PBE+D3(BJ) predicts that HfSe2 (Pca21) has a density of 8.332 g cm⁻³, an avg. NN distance rNN of 2.631 angstrom, a lattice parameter along the a axis of 6.643 angstrom, a cell parameter along the b axis of 6.308 angstrom, a c lattice constant of 6.400 angstrom and a closest interatomic contact involving hafnium of 2.587 angstrom. Experimentally, HfSe2 (P-3m1) has a density of 7.46 g/cm³. DFT-PBE gives InS (I4/mcm) a density of 4.621 g cm⁻³, an avg. NN distance rNN of 2.720 angstrom, a lattice parameter along the a axis of 7.955 angstrom, a c lattice constant of 6.673 angstrom and a ⟨dNN⟩ (S site, 2-fold coordination) of 2.515 angstrom. Experiment gives InS (Pnnm) a density of 5.18 g/cm³. DFT-PBE gives CaV2O6 (Fm-3m) a density of 3.758 g cm⁻³, an avg. NN distance rNN of 1.959 angstrom, a lattice parameter along the a axis of 7.492 angstrom and a ⟨dNN⟩ (V site, 6-fold coordination) of 1.873 angstrom. DFT-PBEsol predicts that Mo (Im-3m) has a density of 10.36 g cm⁻³, an avg. NN distance rNN of 2.714 angstrom, a lattice parameter along the a axis of 3.134 angstrom and a ⟨dNN⟩ (Mo site, 8-fold coordination) of 2.714 angstrom. Experimentally, it has a density of 10220 kg/m³ (>99% pure) and a = 3.15 Å (bcc, 298 K). DFT-PBEsol predicts that MgCd2CuO4 (R3m) has a density of 5.689 g cm⁻³, an avg. NN distance rNN of 2.016 angstrom, a lattice parameter along the a axis of 3.365 angstrom, a c lattice constant of 33.64 angstrom and a ⟨dNN⟩ (Cu site, 4-fold coordination) of 1.983 angstrom. DFT-PBEsol predicts that IrPtCuAl3 (Pmmm) has a density of 9.167 g cm⁻³, an avg. NN distance rNN of 2.465 angstrom, a lattice parameter along the a axis of 2.818 angstrom, a cell parameter along the b axis of 4.175 angstrom, a c lattice constant of 8.187 angstrom and a ⟨dNN⟩ (Ir site, 8-fold coordination) of 2.539 angstrom. DFT-PBEsol predicts that MgCdSe2 (R3m) has a density of 4.502 g cm⁻³, an avg. NN distance rNN of 2.588 angstrom, a lattice parameter along the a axis of 4.259 angstrom, a c lattice constant of 20.76 angstrom and a ⟨dNN⟩ (Mg site, 4-fold coordination) of 2.578 angstrom. DFT-PBEsol predicts that AuFe (R-3m) has a density of 14.20 g cm⁻³, an avg. NN distance rNN of 2.733 angstrom, a lattice parameter along the a axis of 2.777 angstrom, a c lattice constant of 13.28 angstrom and a ⟨dNN⟩ (Au site, 12-fold coordination) of 2.755 angstrom. DFT-PBE gives HgZnS2 (P3m1) a density of 5.858 g cm⁻³, an avg. NN distance rNN of 2.418 angstrom, a lattice parameter along the a axis of 4.019 angstrom, a c lattice constant of 6.688 angstrom and a ⟨dNN⟩ (S site, 4-fold coordination) of 2.482 angstrom. DFT-PBE predicts that KBe2BO3H2 (R32) has a density of 1.843 g cm⁻³, an avg. NN distance rNN of 1.569 angstrom, a lattice parameter along the a axis of 4.465 angstrom, a c lattice constant of 18.46 angstrom and an average first-shell bond length around the H site of 1.455 angstrom. DFT-PBEsol predicts that Li2RhGa (F-43m) (+1.5% biaxial strain in the (001) plane) has a density of 5.918 g cm⁻³, an avg. NN distance rNN of 2.572 angstrom, a shortest Li–neighbor distance in the first coordination shell of 2.572 angstrom, a first-shell Li bond distance (max.) of 2.572 angstrom and an out-of-plane strain ε⊥ for the (001) orientation of -1.783 %. DFT (r2SCAN) predicts that Au3In4Sn2 (P-3m1) (ordered, space group P-3m1, 67% unlike pairs) has a density of 9.797 g cm⁻³, an avg. NN distance rNN of 2.860 angstrom, a lattice parameter along the a axis of 4.660 angstrom and a c lattice constant of 11.60 angstrom.